formula; symmetry; functional; elastic constant C44 [GPa]; elastic constant C55 [GPa]; elastic constant C66 [GPa]
Y2Ru3Ga4; Fmmm; r2SCAN; 47.4; 12.3; 44.1